Computed values

AlGa2N3 (Fmm2) by rVV10 => volume per atom 14 A^3/atom
CaCH2O3Cl (C2/m) by HSE06@PBE => calculated largest gap near E_F 5.293 eV, calculated HOMO-LUMO energy gap ΔE_HL 5.293 eV
ordered Sn0.125Si0.375Ge0.5 (P3m1, #156), neutral native Si interstitial, 32-atom supercell by DFT-LDA => electronic DOS in a window of about ±0.4 eV centered on the Fermi energy 0.144 states/eV per atom
CaFCl (P3m1), sheet, 1 layer by PBE+D3(BJ) => cleavage energy E_cl 0.3 J/m²
bismite (bismuth oxide) by PBE+D4 (remark: doubtful: it includes the strain energy of another functional's geometry) => ΔE_f -1.4 eV per atom; vs observed: formation enthalpy -574 kJ/mol (monoclinic, 298 K)
AlRe2B2(110) (Cmmm, #65), 11.7-Å-thick slab by DFT-LDA => average nearest-neighbour interatomic distance 2.077 angstrom, slab thickness between the outermost nuclei 10.47 angstrom, separation of the closest pair of atoms 1.766 angstrom
GaInO3 (R3c, #161), neutral antisite Ga on the In sublattice, 40-atom supercell by r²SCAN => average displacement of first-nearest-neighbor atoms away from the defect site -0.117 angstrom, largest displacement magnitude among host-lattice atoms 0.163 angstrom
Ti2CN (R-3m, #166) by DFT-LDA => electronic DOS in a window of about ±0.4 eV centered on the Fermi energy 0.309 states/eV per atom
AuCu, (110) film, about 10 Å thick, with Ir for the outermost Au by DFT-LDA => calculated electronic band gap 0.0 eV
TaMoS4 (P-6m2, #187), S-site As (next to 3 Ta), 1/16 substitution by PBE+D3(BJ) => lattice parameter a 3.219 angstrom, c-axis lattice parameter 12.10 angstrom, average of the 3 shortest interatomic distances from the doping site 2.641 angstrom, per-atom volume change ΔV/V_0 0.239 %
L10 NiFe (P4/mmm), (110) surface, 8.8 Å film by RPBE => total magnetic moment per atom 1.7 μ_B/atom
ZnPtY2 (P4/mmm, #123) by GGA-PBE => calculated electronic band gap 0.0 eV